Compound	Space group	Case	Theory	Remark	Result	experimental value
ScPt5Si	P4/mmm	-	DFT-PBEsol	-	shear modulus 97 GPa; Young's modulus 254 GPa	-
lithium perchlorate (LiClO4)	Pnma	-	DFT-r2SCAN	-	energy of formation -0.65 eV/atom	formation enthalpy -380.74 kJ/mol (298.15 K)
B2TeF6	C2	-	DD-RSH-CAM with spin-orbit coupling	-	computed band gap 2.52 eV	-
Y3HfN4	Cmmm	-	DFT-r2SCAN	-	density 7.60 g/cm³; energy above competing phases 10 meV/atom; cohesive energy 6.70 eV/atom; states at Fermi level 0.14 per eV per atom	-
TlCa2Mo2ReO12	P2/c	-	DFT-r2SCAN	-	volume 14.5 Å³/atom	-
MgCdGe2As4	I-4	(110) surface, against: TiO2	HSE06, as a correction to r2SCAN+rVV10	-	ionisation energy by HSE06 5.31 eV; electron affinity by HSE06 4.19 eV	-
VW	Pm-3m	-	RPA on RPBE's orbitals, for r2SCAN's lowest face	-	surface energy by the RPA 3.26 J/m²	-
LiMg9Zr10N20	I-4	-	DFT-r2SCAN	-	volume 11.4 Å³/atom	-
Sn2SiS4	I-42d	-	r2SCAN+rVV10	-	energy of formation -0.51 eV/atom	-
RbSrGa(PO4)2	C222	-	DFT-r2SCAN	-	net moment 0.00 μB/atom	-
FeB3	P-6m2	-	DFT-r2SCAN	-	volume 7.4 Å³/atom	-
BaCaPd3PtTl2In2	Pm	(11-2) surface	RPBE	on the second side of (11−2), C next to Pt, O to Ca and In	barrier to splitting gaseous CO2 in RPBE 0.59 eV; barrier to splitting adsorbed CO2 in RPBE 1.10 eV; transition-state energy for splitting CO2 in RPBE 0.59 eV; energy of CO2's fragments side by side in RPBE -0.04 eV	-
Pa2GeO6	P-1	-	DFT-r2SCAN	-	density 7.73 g/cm³; energy above competing phases 69 meV/atom; cohesive energy 6.97 eV/atom	-
NiZn15Si16P32	P2	-	DFT-r2SCAN	-	density 3.42 g/cm³; energy above competing phases 13 meV/atom; cohesive energy 3.67 eV/atom	-
SrCaPb2O6	R3	-	DFT-r2SCAN	-	density 7.00 g/cm³; energy above competing phases 15 meV/atom; cohesive energy 4.59 eV/atom	-
RuPt	P4/mmm	(104) surface	DFT-r2SCAN	-	surface energy 2.20 J/m2	-
SrIr2	Fd-3m	-	DFT-r2SCAN	-	volume 19.0 Å³/atom	-
CsCdHfPSe2	Cmcm	-	r2SCAN+rVV10	-	bulk modulus 36 GPa	-
Nb2VO6	P42/mnm	-	DFT-r2SCAN	-	largest atomic moment 1.89 μB; magnetisation 0.00 T; lead of parallel spins over the best other order -15.5 meV per magnetic atom	-
Cu7RuV8O32	C2/m	-	DFT-r2SCAN	-	energy of formation -1.68 eV/atom	-
Sc2HfTaOs4	R-3m	(11-26) surface	DFT-r2SCAN	-	surface energy 3.00 J/m2	-
CaGe2O5	P-1	-	DFT-HSE06	-	computed least direct gap 4.65 eV	-
Zn4Ga7O4N7HF	Pmn21	(010) surface	HSE06, as a correction to r2SCAN+rVV10	-	ionisation energy by HSE06 8.03 eV; electron affinity by HSE06 at the most stable face 5.57 eV	-
Y2Mn2O7 (211) surface	Fd-3m	-	DFT-r2SCAN	-	surface energy 1.96 J/m2	-
Ca17CuMo6O35F	P1	-	DFT-HSE06	-	computed band gap 2.03 eV	-
Zr2As2O9	Cmcm	-	DFT-r2SCAN	-	density 4.27 g/cm³; energy above competing phases 136 meV/atom; cohesive energy 5.57 eV/atom	-
2H-niobium ditelluride	P63/mmc	-	r2SCAN+rVV10	-	energy of formation -0.54 eV/atom	-
Nd3Si6N11	P4bm	-	HSEsol	-	energy of formation -1.51 eV/atom	-
thallium bismuth sulfide (TlBiS2)	C2/m	-	HSE06 with spin-orbit coupling	-	computed band gap 1.30 eV	TlBiS2 (R-3m): band gap 0.4 eV
GeMo2O6	Pbcn	-	DFT-r2SCAN	-	bulk modulus 251 GPa	-
Fe2Pt3Al	P21/m	-	DFT-r2SCAN	-	bulk modulus 214 GPa	-
SrBiMgSbO6	R3	-	G0W0 with spin-orbit coupling	-	computed band gap 4.46 eV	-